| Formula | Symmetry | Theory | K<sub>0</sub> [GPa] |
|---|---|---|---|
| Y<sub>2</sub>WN<sub>4</sub> | Fddd | DFT-PBEsol | 140 |
| Cd<sub>2</sub>HgZnSe<sub>4</sub> | Cm | PET-OMat-S (machine-learned potential) | 46 |
| Pd<sub>4</sub>Ni | Immm | MACE-MPA-0 (machine-learned potential) | 156 |
| ZnHfAs<sub>2</sub> | R-3m | SevenNet-l3i5 (machine-learned potential) | 88 |
| Ga2Al4N5P | P3m1 | DFT-PBEsol | 163 |
| Ca3Ru2Au | P4/mmm | MACE-MPA-0 (machine-learned potential) | 42 |
| HfZrMo<sub>2</sub>Ge<sub>2</sub> | I4mm | DFT-PBEsol | 173 |
| SnGeSi4 | P3m1 | DFT-PBEsol | 75 |
| LaScNi2Sn2 | P-3m1 | DFT-HSE06 | 92 |
| Na<sub>6</sub>OSe<sub>2</sub> | P-3m1 | DFT-PBEsol | 31 |
| Heusler TiNi<sub>2</sub>In | - | DFT-PBEsol | 166 |
| TiV<sub>2</sub>C<sub>2</sub> | Immm | DFT-PBEsol | 217 |